Task: estimate the DFT-r2SCAN result for an O atom (bonded to 1 In and 2 Ga at 1.82 to 2.11 Å) in amorphous indium gallium zinc oxide with an atomic ratio of In:Ga:Zn = 2:1:1 (non-defective cell, melt-quench realization 3) (remark: such values missed their lab check; a learned potential made the glass).
Answer: electric quadrupole coupling constant C_Q of the O-17 nucleus 3.36 MHz and asymmetry η$_Q$ of the quadrupole coupling tensor 0.85

Task: estimate the scalar-relativistic r2SCAN result for a pair of neutral O and In atoms in vacuum (for the lowest state found, signed by the polarity of the indium end).
Answer: dipole moment μ at an interatomic distance of 1.8 Å 3.83 D

Q: What does TASK give for B19 MoIr (remark: not checked against measurements)?
A: The ρ₀λ product along a (constant mean free path approximation) is 6.44 ×10⁻¹⁶ Ω m², the (ρ₀λ)_b, constant mean free path is 6.04 ×10⁻¹⁶ Ω m², the (ρ₀λ)_c, constant mean free path is 8.22 ×10⁻¹⁶ Ω m² and the directionally averaged resistivity–mean free path product, constant-λ approximation is 6.78 ×10⁻¹⁶ Ω m².

Q: What does rev-vdW-DF2//r2SCAN+rVV10 give for the reaction O-H* + MoO2Cl2 → O-MoO2Cl* + HCl at a full inhibitor layer of aniline (bound by aniline + OH* → C6H6N* + H2O; 4.2 per nm²), less one molecule per cell, on a-HfO$_2$ with an OH site density of 6.7 sites/nm² (A = 1.19 nm² per cell) (remark: not checked against measurements; one patch of a glass that a learned potential made)?
A: The overall reaction energy, separated reactants to separated products is -0.22 eV.